Compound & Space group & System & Theory & Result \\
\hline
LiCaFeN$_{2}$ & No. 156 & - & r2SCANh & heat of formation -0.68 eV atom⁻¹ \\
CuMgCoO$_{3}$ & No. 11 & spin-paired calculation & r2SCAN+U & mean atomic volume 9.7 Å3/atom \\